Calculated properties

According to GGA-PBEsol, Ga3AlNAs3 (R3m, No. 160) has a heat of formation of -0.18 eV atom⁻¹.

According to DFT-LDA, NiAu2 intermetallic (Cmcm, No. 63) (remark: doubtful: it includes the strain energy of another functional's geometry) has a heat of formation of 0.12 eV atom⁻¹.

According to HSE06 hybrid DFT, K2NaAg3C6 (potassium sodium silver carbide) (C2/m, No. 12) has a heat of formation of 0.36 eV atom⁻¹.

At the r2SCAN meta-GGA level, CuLaOTe (P4/nmm, No. 129) shows a heat of formation of -2.12 eV atom⁻¹.

According to HSE06 hybrid DFT, Zr3NbSb2As2 (P-6m2) (remark: doubtful: it includes the strain energy of another functional's geometry) has a heat of formation of -0.97 eV atom⁻¹.

According to r2SCAN meta-GGA, La2Y3ScSe9 (lanthanum yttrium scandium selenide) (P3m1, No. 156) has a heat of formation of -2.05 eV atom⁻¹.

At the HSE06 hybrid DFT level, Pd5Al (Pmmn) shows a heat of formation of -0.55 eV atom⁻¹.

According to r2SCAN meta-GGA, Co2Cu2Ni intermetallic (P-1, No. 2) (ordered P-1 structure with 50% unlike-atom pairs) has a heat of formation of 0.09 eV atom⁻¹.

According to GGA-PBEsol, AuCuIn2Si4 (gold copper indium silicide) (P3m1, No. 156) has a heat of formation of 0.22 eV atom⁻¹.

According to HSE06+D3(BJ), ordered HfS0.5Se1.25Te0.25 (P3m1, No. 156) (remark: doubtful: it includes the strain energy of another functional's geometry) has a heat of formation of -1.53 eV atom⁻¹.

At the GGA-PBEsol level, Cu2Bi2SnO4SeS (Cmcm, No. 63) shows a heat of formation of -0.94 eV atom⁻¹.

At the HSE06 hybrid DFT level, MoWB (molybdenum tungsten boride) (P4/mbm, No. 127) shows a heat of formation of -0.31 eV atom⁻¹.

According to PET-OMat-S (machine-learned potential), Cu3TeSe3Br (R3m) has a heat of formation of -0.18 eV atom⁻¹.

At the MACE-MPA-0 (machine-learned potential) level, Nb5CrMn6 intermetallic (Immm, No. 71) shows a heat of formation of -0.09 eV atom⁻¹.

According to rev-vdW-DF2, ordered PtTiMo0.5W0.5S6 (C2, No. 5) has a heat of formation of -0.78 eV atom⁻¹.

At the DFT-LDA level, NpAu2Ge2 (neptunium gold germanide) (I4/mmm, No. 139) (remark: not the ground state) shows a heat of formation of 0.00 eV atom⁻¹.